Simulation summary

transition-state theory on rev-vdW-DF2//r²SCAN+rVV10 predicts that the reaction C6H15Si* + H2O → C6H16OSi + H* at a full inhibitor layer of butyl(dimethylamino)dimethylsilane (bound by SiMe2(nBu)(NMe2) + H* → SiC6H15* + C2H7N; 2.5 per nm²) on amorphous HfO2 with 6.7 OH per nm² (1.19 nm² cell, gas at 10 Pa) (remark: r2SCAN+rVV10 missed its lab check on layers' densities and losses; one patch of a glass that a learned potential made; the saddle may be that of another motion; with estimated vibrations) has a log10 of the first-order rate constant for reaction of the adsorbed species, in s⁻¹, at 250 °C of 2.1.